* NaTaWN$_{4}$ (space group Pm): r²SCAN heat of formation -0.81 eV/atom
* MgZnS$_{2}$ (space group I$\bar{4}$2d): r2SCANh atomic volume 21.1 Å^3/atom
* wurtzite MgSe (space group P63mc): r2SCAN+rVV10 density 3.29 g cm⁻³, formation energy ΔE$_{cp}$ relative to the most competing phases 19 meV/atom, cohesive energy (E$_{coh}$) 3.71 eV/atom [experiment: MgSe (cubic): density 4.2 g/cm³; MgSe (phase not stated): cohesive energy 662 kJ/mol (heats of formation)]
* NiFe$_{10}$O$_{16}$ (space group C222$_{1}$): r2SCAN linear response, Monte Carlo Curie temperature from linear response 934 K
* TiSiTe3 (space group P-1): r²SCAN magnetic moment 0.00 μB/atom
* Sn$_{2}$SbO$_{6}$ (space group P2$_{1}$/c): r2SCAN+rVV10 calculated E$_{g}$ 1.48 eV
* WBi (space group P2/m): r2SCAN+rVV10 heat of formation 0.06 eV/atom
* KMn$_{2}$AsTe (space group I4mm): r2SCAN+rVV10 modulus of rigidity (G) 16 GPa, elastic modulus (E) 41 GPa
* MgBeSi (space group F-43m): r²SCAN atomic volume 15.0 Å^3/atom
* K$_{4}$Pt$_{5}$I$_{6}$Cl$_{12}$ (101) surface (space group P$\bar{1}$): r²SCAN γ$_{surf}$ 0.10 J/m²
* ZrSnGe$_{2}$ (space group P2$_{1}$/c): r²SCAN heat of formation -0.39 eV/atom
* InNbRuS5 (space group P1): r2SCAN+rVV10 atomic volume 19.4 Å^3/atom